Calculated properties

[RPBE on rescaled PBEsol geometries] tungsten (#229), step along [01-1] (that of faces tilted towards (111)) on the (211) surface, unreconstructed, one layer high, from the vicinal (433) surface with terraces 6.4 Å wide (remark: the same calculation in r2SCAN+rVV10 missed its lab check; not converged with the slab's thickness or the k-mesh; depends on the convention for the terraces' area, here their perpendicular projection): step formation energy per period = 340 meV, step formation energy per length = 75.2 meV/Å
[DD-RSH-CAM] ordered Mg0.5Zn0.5Se (#115), N_i center, an ordered alloy (remark: a lower state may be missing; this method missed its lab check): lowest stable charge = -1 e
[LAK + Landauer transport] W impurity at the fcc Ir Σ9 (221)[1-10] symmetric tilt GB, substituting for Ir, 4.51 solute atoms per nm² (remark: the same calculation in r2SCAN missed its lab check on pure metals' clean boundaries; may not be converged): specific resistance added to the clean boundary's = 0.277 fΩ m², specific resistance = 0.951 fΩ m², mean electron reflection probability = 64.7 %, Landauer conductance per area = 0.6799 ×10¹⁵ S/m²
[DFT-HSE06] ordered Mg0.125Zn0.875Se (#216), K_i center, an ordered alloy (remark: a lower state may be missing; this method missed its lab check): highest stable charge = 1 e, lowest stable charge = 0.00 e